DFT results

Formula & Symmetry & System & Theory & Isotropic ¹⁴N hyperfine coupling a [MHz] & Axial ¹⁴N hyperfine coupling b (A∥ = a + 2b) [MHz] & Quadrupole coupling eQVzz/h of ¹⁴N [MHz] & Net spin on the atom (in its Voronoi cell) [electrons] \\
\hline
wurtzite GaN & P63mc & Tc on Ga's site, charge +1, spin 1/2, about Cs symmetry, nucleus: N with 1 Tc at 1.92 Å and 3 Ga at 1.98 to 2.01 Å, 1.92 Å from the atom with the most spin & PBEsol on HSE06 geometries & -1.50 & 2.47 & 0.15 & 0.049 \\
wurtzite aluminum nitride & P6$_{3}$mc & defect pair of a Ga atom occupying an Al lattice site and an Y atom occupying an Al lattice site (Ga$_\text{Al}$–Y$_\text{Al}$), charge +1, spin 1/2, about C1 symmetry, nucleus: N with 4 Al at 1.85 to 1.91 Å, 2.79 Å from the atom with the most spin & PBEsol on HSE06 geometries & 1.11 & 3.45 & 0.14 & 0.065 \\
h-boron nitride & P6$_{3}$/mmc & defect pair of a Mg atom occupying a B lattice site and a N-on-B antisite defect (Mg$_\text{B}$–N$_\text{B}$), at the measured lattice, charge +2, spin 1/2, about C1 symmetry, nucleus: N with 3 B at 1.43 to 1.45 Å, 2.4 Å from the atom with the most spin & DD-PBE0 on HSE06 geometries & 7.33 & 2.65 & 0.26 & 0.043 \\